formula & symmetry & system & method & remark & result \\
\hline
TlAs & F-43m & (110) surface, 11.2 Å film & DFT-r2SCAN & - & IP 4.80 eV \\
ordered Hf$_{0.5}$Zr$_{0.5}$Sn$_{0.5}$Ge$_{0.5}$O$_{4}$ & Pmmm & - & DFT-PBEsol & - & ρ 6.922 g/cm³; mean nearest-neighbour distance 2.010 angstrom; a-axis lattice constant 3.137 angstrom; b lattice parameter 6.685 angstrom; unit-cell edge length c 6.740 angstrom; mean bond length at the Sn site for 6-fold coordination 2.072 angstrom \\
AlNb$_{2}$TaW$_{4}$ & P4/mmm & Ta$_{W}^{×}$ defect, simulation box of 32 atoms & DFT-r2SCAN & - & maximum host-atom displacement 0.050 angstrom \\
zinc-blende SZn & - & Cu$_{Zn}$ defect, 6.25% Cu doping & revPBE+D3 & - & calculated ε(lowest unoccupied) − ε(highest occupied) 0.000 eV \\
PdPt3Al3Ge & P1 & - & PW91 & doubtful: it includes the strain energy of another functional's geometry & formation energy -0.81 eV per atom \\
CoAl & - & (110) film, about 10 Å thick, with Pt for the outermost Al & DFT-PBEsol & - & WF 5.40 eV \\
ordered Al$_{0.5}$In$_{0.5}$GaO$_{3}$ & R3 & - & mBJ & - & m$_{e}$* 0.34 m0 \\
AuCu$_{3}$Sn$_{4}$ & P-3m1 & - & DFT-PBEsol & - & density of states N(E) averaged over approximately E$_{F}$ ± 0.2 eV 0.321 states/eV per atom; polycrystalline shear modulus in the Voigt-Reuss-Hill approximation 38.72 GPa; isotropic Young's modulus in the Voigt–Reuss–Hill (VRH) scheme 101.9 GPa; second-order elastic constant C$_{11}$ 131.4 GPa; second-order elastic constant C$_{12}$ 82.66 GPa; second-order elastic constant C$_{13}$ 56.95 GPa \\
2H-MoTe$_{2}$ & - & two-dimensional crystal, number of layers: 2 & rev-vdW-DF2 & - & mean nearest-neighbour distance 2.737 angstrom; geometric thickness (center to center of the outermost atoms) 10.70 angstrom; mean interlayer d-spacing 7.064 angstrom \\
MgSnZn4O6 & Cm & - & DFT (LDA) & - & m$_{e}$* 0.41 m0 \\
ordered SrSe$_{0.5}$S$_{0.5}$ & P4/mmm & (110) facet, film thickness 9.3 Å & HSE06@PBE & - & calculated band gap 3.48 eV \\
NbO$_{4}$Ru & Cmmm & (100) facet, film thickness 6.5 Å & DFT-PBEsol & - & density of states N(E) averaged over approximately E$_{F}$ ± 0.2 eV 0.820 states/eV per atom \\
ordered Sn$_{0.375}$Si$_{0.625}$ & Cm & - & DFT-PBEsol & doubtful: it includes the strain energy of another functional's geometry & formation energy 0.19 eV per atom \\
TiSi2O6 & C222 & - & DFT (LDA) & - & calculated widest gap in the density of states around E$_{F}$ 3.961 eV; calculated ε(lowest unoccupied) − ε(highest occupied) 3.961 eV \\
BiSbSeTe$_{2}$ & R3m & two-dimensional crystal, number of layers: 2 & PBE+D3(BJ) & doubtful & IP 4.85 eV \\
hcp Cu & - & - & DFT-r2SCAN & - & density of states N(E) averaged over approximately E$_{F}$ ± 0.2 eV 0.311 states/eV per atom; average Fermi velocity 10.04 10⁵ m/s \\